Calculated properties

We ran r2SCAN on trigonal SrCu<sub>2</sub>GeS<sub>4</sub> (P3<sub>2</sub>21) and found that its m*<sub>DOS</sub> (electrons) is 1.1 m_e, its effective density of states in the conduction band at 300 K is 3e+19 cm^-3, its energy separation between the two lowest conduction bands is 0.32 eV, its hole eff. mass is 1.1 m_e, its hole DOS mass m<sub>dh</sub> is 1.4 m_e and its effective density of states in the valence band at 300 K is 4.2e+19 cm^-3.

When orthorhombic Zr<sub>2</sub>TiIn<sub>3</sub> (Cmmm) is calculated with r2SCAN, the ρλ along the worst axis is 34.8 ×10⁻¹⁶ Ω m².